Calculated properties

ScB12/SiGe (001) interface | r2SCAN with HSE06 band edges (remark: this method failed its lab check) | electron barrier height 0.56 eV | hole barrier height 0.47 eV
MgNb2O6 (010) deposited on GdAlO3 (100) | r2SCAN+rVV10 | interfacial work of separation 1.80 J/m² | shortest interatomic distance across the interface 1.93 Å | interfacial dipole energy 0.79 eV
CaF2 (111) deposited on TlAgTe (001) | r2SCAN+rVV10 | interfacial work of separation 0.23 J/m² | shortest interatomic distance across the interface 2.83 Å | interfacial dipole energy 0.02 eV
junction between Y0.5Bi0.5ScO3 and CaHf0.25Ti0.75O3 (substrate: NaTaO3(001)) | a dielectric-dependent hybrid with spin–orbit coupling | valence band step from CaHf0.25Ti0.75O3 to Y0.5Bi0.5ScO3 1.164 eV | calculated band gap E_g of Y0.5Bi0.5ScO3 4.143 eV | calculated band gap E_g of CaHf0.25Ti0.75O3 4.071 eV
YIr2 on Si(111) | DFT-r2SCAN | interface energy -0.37 J/m²
RuSb/Si (111) interface | r2SCAN with HSE06 band edges (remark: this method failed its lab check) | electron barrier height 0.33 eV | hole barrier height 0.78 eV
Ta2Ni (110) deposited on PtCoO2 (0001) | r2SCAN+rVV10 | interfacial work of separation 7.34 J/m² | shortest interatomic distance across the interface 2.59 Å | Φ(Ta2Ni) − Φ(PtCoO2) -1.23 eV
LaS/α-Ga2O3 (0001) interface | r2SCAN with HSE06 band edges (remark: this method failed its lab check) | electron barrier height 0.22 eV | hole barrier height 4.40 eV
fluorine interstitial at the interface between SiO2 and the Si0.75Ge0.25(001) substrate, areal density 1.66 × 10¹⁴ cm⁻² | DFT-r2SCAN (remark: another sort of site lies lower; a lone dopant may differ; an idealized interface; this method failed its lab check) | interface segregation energy with respect to a bulk-like site in Si0.75Ge0.25 -1.57 eV
Fe2CuGe2 on 6H-SiC(0001) | DFT-r2SCAN | interface energy 1.91 J/m²
substitutional Ir on the Ni site at the NiSi(010)/Si(001) interface, areal density 1.69 × 10¹⁴ cm⁻² | DFT-r2SCAN (remark: an idealized interface; this method failed its lab check) | electron Schottky barrier height 0.56 eV | Schottky barrier height to p-type material, φ_Bp 0.22 eV
Hf3Al3C5 (0001) deposited on TeO2 (101) | r2SCAN+rVV10 (remark: this method failed a lab check: work of separation) | interfacial work of separation 2.72 J/m²